First-principles data

glassy Ge0.34Te0.26Se0.3S0.1 by r2SCAN+rVV10 (remark: a learned potential made the glass) -> average Born effective charge of Ge 2.28 e, average Born effective charge of S -1.85 e, average Born effective charge of Se -1.50 e, average Born effective charge of Te -0.53 e
glassy In0.54Al0.25W0.12Zn0.09O1.635 by r2SCAN+rVV10 (remark: a learned potential made the glass) -> average Born effective charge of Al 2.89 e, average Born effective charge of In 3.28 e, average Born effective charge of O -2.08 e, average Born effective charge of W 5.69 e, average Born effective charge of Zn 2.22 e
glassy In0.49W0.19Sn0.18Zn0.14O1.805 by r2SCAN+rVV10 (remark: a learned potential made the glass) -> average Born effective charge of In 3.42 e, average Born effective charge of O -2.11 e, average Born effective charge of Sn 4.22 e, average Born effective charge of W 5.58 e, average Born effective charge of Zn 2.26 e
glassy In0.57Ga0.33Al0.1O1.5 by r2SCAN+rVV10 (remark: a learned potential made the glass) -> average Born effective charge of Al 2.84 e, average Born effective charge of Ga 2.93 e, average Born effective charge of In 3.25 e, average Born effective charge of O -2.06 e